Calculated properties

crystal; space group; system; functional; remark; result
the aqueous cleavage of the Hf-O bond of Hf(OH)3-OTi(OH)3 (a cluster model of doped or mixed HfO2) by acid hydrolysis with H3O⁺; -; 3 further explicit waters, etchant at 1 mol/L, hydrolysis; r2SCAN-D4/SMD//B3LYP-D4; "this method missed its lab check; the metal has fewer neighbors than in many solids, so may react far more easily than its film; the metal may hold too few waters; ωB97M-V's barriers on metals are below measured ones; forms with a further bridge, which can be much lower, were left out"; "ΔG‡ at 25 °C (maximum rise in G from the reactants or any prior minimum) 61.3 kJ/mol; log10 of the Eyring rate constant per bond (s⁻¹) at 25 °C and 1 M etchant 2.1"
AlN; -; nearest-neighbor Ca_Al–Ca_Al pair, charge +1, spin 3/2, about C1 symmetry, nucleus: N with 2 Al at 1.85 to 1.86 Å and 2 Ca at 2.22 to 2.28 Å, with the most spin; r2SCAN on HSE06 geometries; the ground state is unsure; "CQ(¹⁴N) 5.70 MHz; Voronoi atomic spin population ρ 0.746 electrons"
InGaZnO4; #10; nearest-neighbor Li_Zn–Si_Ga pair, cation-ordered structure, total magnetic moment 1 μB for q = +1 and 0 μB for q = 0; DD-r2SCAN; such values missed their lab check; "vertical emission energy for radiative capture of an electron by the defect in charge state +1 1.47 eV; optical ionization energy (vertical) for hole detrapping from charge +1 2.62 eV"
atomic Cl adsorbed on Al/Rh-terminated RhAl(110) precovered with 5.9 AlCl per nm²; -; 1.01 nm² cell; r2SCAN+rVV10//rev-vdW-DF2; "the same calculation in rev-vdW-DF2 missed its lab check on clean surfaces; an adsorbed state may be short-lived"; "Ead (negative = bound) -3.09 eV; ΔΔE_ads vs. clean surface (positive = weaker binding) 0.60 eV"